Simulation summary

r2SCAN+D3(BJ) run on Ge2H4O2SSe in No. 7, at 4 gigapascals finished: computed band gap = 2.6 eV
HSEsol run on C5H4N2O3S2 in No. 2, at 2 gigapascals finished: computed band gap = 2.9 eV